Computed values

| compound | space group | experiment | method | result |
|---|---|---|---|---|
| Sb$_{2}$Te$_{3}$ (antimony(III) telluride) | P-3m1 | Sb2Te3 (trigonal, R-3m): hole mass = 0.34 m_e (density-of-states) | r²SCAN | hole mass in the heaviest direction 0.20 mₑ; holes' distance to the next band at their edge 1.33 eV; electrons' least distance to the next band, among the states near their edge 0.11 eV; holes' least distance to the next band, among the states near their edge 1.13 eV; complexity factor of the electrons in r2SCAN 7.1 |
| HgAsO$_{3}$ | P-31m | - | r²SCAN+rVV10 | hole mass in the heaviest direction 1.83 mₑ; holes' distance to the next band at their edge 0.97 eV; electrons' least distance to the next band, among the states near their edge 3.61 eV; holes' least distance to the next band, among the states near their edge 0.79 eV; distance from the electrons' edge to the other spin's 0.00 eV; distance from the holes' edge to the other spin's 0.00 eV |